First-principles data

Zn substituting for Cu in CuHg2BSe4 (I-4) (1 in 5) was studied in r2SCAN meta-GGA, where its substitution energy equals -0.32 eV.
Pb substituting for Cr in CrN (I4/mmm) (1 in 16) was studied in r2SCAN meta-GGA (remark: doubtful), where its substitution energy equals 6.51 eV.
Mg substituting for Bi in HfZrBi (Pnma) (1 in 8) was studied in SevenNet-l3i5 (machine-learned potential), where its substitution energy equals 1.26 eV.
Within optB86b-vdW, Zn substituting for In in Sc2InN3 (Pmmm) (1 in 4) (remark: doubtful: it includes the strain energy of another functional's geometry) is found to have a substitution energy of 0.80 eV.
Within r2SCAN meta-GGA, tellurium substituting for bismuth in rhombohedral BiFeO3 (1 in 6) (remark: doubtful) is found to have a substitution energy of 2.02 eV.
Niobium substituting for platinum in CuO6PtSr3 (C2/c) (1 in 4) was studied in DFT (PBEsol) (remark: not the ground state), where its substitution energy equals -6.72 eV.
Within PET-OMAD-S (machine-learned potential), zinc substituting for germanium (site 1 of 3) in Co6Ge4HfSi2 (P312) (1 in 12) is found to have a substitution energy of 0.61 eV.
Within BEEF-vdW, nickel substituting for palladium in padmaite (BiPdSe) (1 in 8) (remark: doubtful: it includes the strain energy of another functional's geometry) is found to have a substitution energy of 0.42 eV.